Calculated properties

hydroxylated monoclinic HfO2(-111), with 2.3 terminal OH and 2.3 bridging OH per nm², reaction O-H* + SiI4 → O-SiI3* + HI (first ligand exchange), 1.31 nm² cell / r2SCAN+rVV10 (remark: the reference surface relaxed to a lower form; the saddle may be that of another motion; the surface rearranged as it relaxed) / zero-point correction to the activation barrier (from an intermediate) -0.14 eV / zero-point vibrational energy (ZPVE) correction to the transition state energy with respect to the isolated reactants 0.01 eV
α-cristobalite SiO2(101) terminated by 4.9 non-geminal single silanol groups per nm², reaction O-H* + VOCl3 → O-VCl3(OH)* (addition across a double bond), 1.63 nm² cell / r2SCAN+rVV10 / ZPE correction to the activation barrier, relative to the adsorbed state -0.06 eV / difference in zero-point energy between the transition state and the separated reactants -0.04 eV / ZPE correction to the adsorption energy of the unreacted adsorbed state 0.02 eV / change in zero-point energy from the separated reactants to the product -0.01 eV
Ge(110) with a monolayer of H (one on each outermost Ge atom), etch step (*Ge)(*GeH)GeF2 + HF(g) → (*GeH)GeF3 + *GeH (HF breaking the Ge-Ge back bond; once the site has reacted with 1 HF), 1.36 nm² cell / r2SCAN+rVV10 / zero-point energy correction to the barrier relative to the adsorbed reactant -0.09 eV / zero-point correction to the barrier measured from the separated reactants -0.03 eV / zero-point energy correction to the adsorption energy prior to reaction 0.07 eV / ΔZPE_rxn (separated reactants → product) 0.01 eV